Crystal	Space group	Case	Functional	Remark	Result
zinc(II) oxide (ZnO)	-	K interstitial defect (K_i), in the lowest-energy configuration along its migration path	hybrid DFT (HSE06)	a rival form or path lies close; not checked against measurements	lowest principal value of the elastic dipole (positive if it expands the crystal) (charge +1, Fermi level at the valence band top) 16.1 eV; middle principal value of the elastic dipole (positive if it expands the crystal) (charge +1, Fermi level at the valence band top) 17.8 eV; highest principal value of the elastic dipole (positive if it expands the crystal) (charge +1, Fermi level at the valence band top) 23.2 eV
bare Ru(0001)	-	reaction Ru(dmbd)(CO)3 → Ru(dmbd)(CO)2* + CO* (Ru(dmbd)(CO)3 = tricarbonyl(2,3-dimethylbutadiene)ruthenium) at a full inhibitor layer of (dimethylamino)trimethylsilane (bound by SiMe3(NMe2) → SiC5H14N* + ½ H2; 1.9 per nm²), less one molecule per cell,, 1.57 nm² cell	rev-vdW-DF2//r²SCAN+rVV10	not checked against measurements	reaction energy (from the separated reactants to the adsorbed products) -3.93 eV
scandium trialuminide (Al3Sc)	Pm-3m	Ge replacing Sc at an intrinsic superlattice stacking fault with (111) fault plane, displacement vector 1/3[-1-12]	PBEsol on r²SCAN geometries	not checked against measurements	segregation energy (on the site nearest the fault plane, negative if bound) -0.392 eV
the gas-phase reaction GaH2(OiPr) → GaH(OiPr) + H	-	-	a collision-limit estimate on CCSD(T)//PBE0-D3(BJ)	not checked against measurements	log10 of an upper bound on the high-pressure rate constant in s⁻¹ (200 °C) -20.8; log10 of an upper bound on the high-pressure rate constant in s⁻¹ (300 °C) -14.3; log10 of an upper bound on the high-pressure rate constant in s⁻¹ (400 °C) -9.7
single Zn adatom on one-layer MoS2	-	-	r²SCAN+rVV10	this method missed its lab check on barriers	hopping diffusion barrier in the easiest direction 0.019 eV
elementary step CH3C* + * → CH2C* + H* on Rh(211)	-	-	harmonic transition-state theory on r²SCAN+rVV10//rev-vdW-DF2	the same calculation in rev-vdW-DF2 missed its lab check on barriers; the slab's lower magnetic state isn't used	log10 of the forward rate constant in s⁻¹ (200 °C) 6.9; log10 of the forward rate constant in s⁻¹ (300 °C) 7.9; log10 of the forward rate constant in s⁻¹ (400 °C) 8.6; log10 of the backward rate constant in s⁻¹ (300 °C, per site at unit coverages) 5.1
GaN (wurtzite), Sc content 16.7% of cation sites	-	(0001) film biaxially strained by +3%, one Ga40Sc8N48 SQS, P reversal in 48 f.u., lowest path found, path unconstrained	r²SCAN+rVV10	not checked against measurements	switching barrier 85.7 meV per formula unit
alpha-quartz silicon dioxide	P3_221	Cu interstitial defect (Cu_i), charge +2, spin 1/2, about C1 symmetry, nucleus: O with 2 Si at 1.65 to 1.67 Å and 1 Cu at 2.23 Å, 2.23 Å from the atom with the most spin	PBEsol on HSE06 geometries	-	isotropic ¹⁷O hyperfine coupling a -22.6 MHz; axial ¹⁷O hyperfine coupling b (A∥ = a + 2b) -10.3 MHz; net spin on the atom (in its Voronoi cell) 0.058 electrons
W(110) with 8.0×10¹⁴ cm⁻² F adsorbed on the terrace	-	etch step *WO2 + *F → WO2F(g) (the W is an adatom, and takes F from the terrace), 1.13 nm² surface cell	rev-vdW-DF2//r²SCAN+rVV10	not checked against measurements; a higher saddle may lie on the way; the open-shell product is less sure	overall barrier (largest rise from any state to a later one, desorption included) 4.21 eV
bulk ZnCl2	Pna21	etch reaction ZnCl2(s) + Hacac(g) → ZnCl(acac)(g) + HCl(g)	ωB97M-V//r²SCAN+rVV10	only r2SCAN+rVV10 has a lab check's verdict	overall reaction energy per atom removed 1.62 eV
the aqueous oxidation of the Ge-Si bond of Ge(SiH3)(OH)2-SiH3 (a cluster model of SiGe) by HO2⁻	-	3 further explicit waters, etchant at 1 mol/L, multistep oxidation	PBE0-D3(BJ)/SMD//B3LYP-D4	this method missed its lab check; another path, with a much lower barrier, may be taken instead; ωB97M-V's barriers for Ge and SiGe are far above those from measured etch rates	Gibbs energy barrier at 25 °C (largest rise from the reactants or any minimum reached first) 29.4 kJ/mol; log10 of the Eyring rate per bond in s⁻¹ (25 °C, 1 mol/L of etchant) 7.6
hydroxylated α-Al2O3(0001) termination with 15.3 μ-OH/nm²	-	B atom (in B2H5; bonded to 4 H and B) of the adsorbed product of the step O-H* + B2H6 → O-B2H5* + H2, θ = 0.73 nm⁻²	r²SCAN ΔSCF on r²SCAN+rVV10 geometries	its lab check passed, but had no case like this; the product may have lower forms	core-level B 1s binding energy (from the vacuum level of the adsorbate-free surface, calibrated to one measured line) 193.99 eV
reaction C6H6* → CHCHCHCHCHCH* on Ni(111)	-	-	r²SCAN+rVV10//rev-vdW-DF2	the same calculation in rev-vdW-DF2 missed its lab check	activation barrier from the adsorbed reactant 1.09 eV; energy of the transition state relative to the gas-phase reactant -0.79 eV
m-hafnium dioxide	-	O-O pair (O_i–O_i), charge -2, C1 symmetry, atom: the other of the defect's two O, with 1 O and 4 Hf as neighbours	DFT (r2SCAN)	-	single-atom (Einstein) wavenumber (stiffest axis, with all other atoms held) 729 cm-1; single-atom (Einstein) wavenumber (middle axis, with all other atoms held) 594 cm-1; single-atom (Einstein) wavenumber (softest axis, with all other atoms held) 373 cm-1
germanium (Ge)	-	Be at a substitutional site (Be_Ge), -2 charge state, 1 × 10²⁰ defects per cm³, excluding phonon scattering by free carriers	r²SCAN + T-matrix and Boltzmann transport	this method missed its lab check on dopants that give free carriers	mean phonon-defect scattering rate from the force-constant change alone (0.5 THz) 0.0094 ns⁻¹; mean phonon-defect scattering rate from the force-constant change alone (1 THz) 0.17 ns⁻¹; mean phonon-defect scattering rate from the force-constant change alone (1.5 THz) 1.1 ns⁻¹; mean phonon-defect scattering rate from the force-constant change alone (2 THz) 5.5 ns⁻¹; mean phonon-defect scattering rate from the force-constant change alone (3 THz) 8.6 ns⁻¹; mean phonon-defect scattering rate from the force-constant change alone (4 THz) 6.1 ns⁻¹
C diffusion in bulk bcc Mo	-	-	DFT (PBEsol)	the same calculation in r2SCAN missed its lab check	migration barrier of the interstitial C 1.33 eV
zinc-blende carborundum	-	Br-on-C substitution (Br_C), net charge +3 e	PBEsol (partly with r²SCAN force constants) + T-matrix	not checked against measurements; the defect's scattering is probably a little low; a weak resonance can come from the cell's size; from a small supercell, whose images affect the defect strongly	resonant phonon-scattering frequency 4.6 THz
third intermediate in the aqueous oxidation of the In-P bond of In(OH)2(H2O)-PH2 (a cluster model of InP) by H2O2 with H3O⁺	-	3 further explicit waters, etchant at 1 mol/L, its parts already together, multistep oxidation; at this point: with the bond whole and a new group other than water on the metal after the oxidant has split	ωB97M-V/SMD//B3LYP-D4	-	In-P Wiberg bond order (bond to the leaving group) 0.55; intrinsic atomic orbital charge on the central In 1.43 e; intrinsic atomic orbital charge on the leaving P 0.76 e
gaseous Ni(guan)2	-	guan: N,N'-diisopropyl-2-dimethylamidoguanidinato	ωB97M(2)//PBE0-D3(BJ)	a ground state's spin is unsure	energy of the triplet relative to the singlet 66.2 kJ/mol
a-In2O3	-	13 O atoms (those within 4 Å of the defect) at an O vacancy holding one H (charge +1; as H on metal; the missing O was bonded to 3 In; nearest metals In at 1.9 Å, In at 2.0 Å, In at 2.9 Å, In at 3.6 Å and In at 3.7 Å)	DFT (r2SCAN)	not checked against measurements; a learned potential made the glass; without the cell's charged background, about 0.2 eV higher per unit of positive charge	mean initial-state O 1s binding-energy shift (relative to the same atoms without the defect) 0.06 eV
wurtzite ZnO alloyed with Li and Sc at 4.17% and 4.17% of the cation sites, respectively	-	zero stress, one Zn44Li2Sc2O48 special quasirandom structure (SQS), single-domain	DFT (LDA)	not checked against measurements	piezoelectric constant e33 1.37 C/m²; piezoelectric constant e31 -0.67 C/m²; piezoelectric constant e15 -0.51 C/m²; piezoelectric constant e31,f of a clamped film -1.42 C/m²
BN	F-43m, cubic	Zn substitutional on B, charge -1, no free-carrier scattering, 1e20 defects/cm³	r²SCAN + T-matrix and Boltzmann transport	this method missed its lab check on dopants that give free carriers	mean phonon-defect scattering rate from the mass change alone (3 THz) 0.52 ns⁻¹; mean phonon-defect scattering rate from the mass change alone (4 THz) 2.1 ns⁻¹; mean phonon-defect scattering rate from the mass change alone (6 THz) 22 ns⁻¹; mean phonon-defect scattering rate from the mass change alone (8 THz) 280 ns⁻¹; mean phonon-defect scattering rate from the mass change alone (12 THz) 120 ns⁻¹; mean phonon-defect scattering rate from the mass change alone (16 THz) 65 ns⁻¹
near-interface Ge dangling-bond defect backed by one Ge and two Si at SiO2 on relaxed Si0.25Ge0.75(001)	-	0.9 Å into the Si0.25Ge0.75 from interface 1, total charge +1, reaction: Ge-H + H on an anion → bare Ge + H2	DFT (r2SCAN)	one path at one site in one model; the same calculation in HSE06 missed its lab check	energy of the transition state relative to the neutral dangling bond alone, H2 in the gas and a hole at the valence edge of Si0.25Ge0.75 1.08 eV; energy of the final state relative to the neutral dangling bond alone, H2 in the gas and a hole at the valence edge of Si0.25Ge0.75 0.56 eV
gas-phase insertion reaction of SiF2 with TaI5 giving Ta(SiF2I)I4	-	-	ωB97X-D3(BJ)	the bond is only partly broken in the product	Hirshfeld charge on the Ta in the product 0.24 e; Hirshfeld charge on the Si in the product 0.30 e